DFT results

BaAgCrTe₃ (barium silver chromium telluride) in P2₁/m, (001) slab, slab thickness = 9.5 Å by WC => work function 5.03 eV
BaAu₄As₂ (barium gold arsenide), (100)-oriented film, approximately 12 Å thick, indexed in the unit cell of the ordered structure by HSE => work function 3.51 eV